First-principles data

PET-MAD-S 1.6 (machine-learned potential) gives Au₅Ag₆Sn (space group Immm) (remark: without LO-TO splitting) an ω_max(Γ) of 146 cm-1.
r2SCAN+SOC gives silver at the gold position in Ca₄AuBi₃ (space group P4/mmm) (site fraction 1/4) a ΔE_sub of 0.96 eV.
r²SCAN gives Ba₂Pt₃PdZn₄ (space group P4̄m2) an electronic DOS in a window of about ±0.4 eV centered on the Fermi energy of 0.317 states/eV per atom.
PET-OMat-S (machine-learned potential) gives MgCdZnTe₃ (space group Imm2) a polycrystalline shear modulus in the Voigt-Reuss-Hill approximation of 15.12 GPa, an E_Hill of 39.91 GPa, a ν_VRH of 0.320, a longitudinal sound velocity v_l (polycrystalline) of 3.432 km s⁻¹, a transverse elastic wave velocity in the polycrystal of 1.766 km s⁻¹ and an elastic-constant Debye temperature T_D of 182.8 K.
PET-OMat-S (machine-learned potential) predicts that a (100) slab of Zr₄N₃ (space group I4/mmm) (9.1 Å thick film) has a surface energy γ of 1.40 J m⁻².
HISS predicts that a (010) slab of Ca₂MgWN₄ (space group Pmn2₁) (12.8 Å thick film) has a calculated energy gap of 2.80 eV.
HSE06 predicts that a (110) slab of LaTa₂Fe₃ (space group P4/mmm) (6.4 Å thick film) has a net magnetization of 0.83 μB per atom.
r²SCAN gives a (100) slab of ScAsTe (space group P4/nmm) (9.7 Å thick film) an electronic DOS in a window of about ±0.2 eV centered on the Fermi energy of 0.464 states/eV per atom.
r²SCAN gives phosphorus at the oxygen position (4-fold site) in La₂MoO₆ (space group I4₁/acd) (site fraction 1/24) a total spin moment per cell of 1 μB and a largest atomic spin magnetic moment of 0.197 μB.
BEEF-vdW gives gallium at the arsenic position (4-fold site) in CaPdAs₂ (space group P2₁/m) (site fraction 1/16) an electronic DOS in a window of about ±0.4 eV centered on the Fermi energy of 0.357 states/eV per atom.
r²SCAN gives neutral aluminum on the phosphorus site (4-fold site) in La₂Ni₄AlP₃ (space group P4̄m2) (30-atom supercell, referenced to the pure elements) a ΔE_f of 0.61 eV.
r²SCAN gives a (100) slab of Au₃Ag₈ (space group C2/m) (13.1 Å thick film) a vacuum work function of 4.30 eV.
r2SCAN+D3(BJ) predicts that W2Se3Te (space group Pm) has an a-axis lattice constant of 6.072 angstrom, a b lattice parameter of 3.330 angstrom, a c of 6.724 angstrom, a volumetric mass density of 8.942 g/cm3, an average nearest-neighbour interatomic distance of 2.572 angstrom and a β (conventional cell) of 90.10 deg.
In experiments on undoped BN (hexagonal, P63/mmc), the band gap is 6.4 eV (approximate). HSE06 gives nickel at the boron position in wurtzite BN (site fraction 1/36) a calculated widest band gap in the vicinity of the Fermi level of 3.203 eV, a calculated HOMO-LUMO energy gap ΔE_HL of 2.350 eV, a total spin moment per cell of 3 μB and a largest atomic spin magnetic moment of 1.720 μB.
r²SCAN gives the neutral strontium vacancy in SrAg₂GaSn (space group I4mm) (periodic cell with 25 atoms) a mean outward displacement of first-shell atoms from the defect site of -0.004 angstrom and a largest displacement of a host atom of 0.252 angstrom.
r²SCAN predicts that CoPtNi₃Al₃ (space group Pm) has an a-axis lattice constant of 6.266 angstrom, a b lattice parameter of 2.774 angstrom and a c of 6.272 angstrom.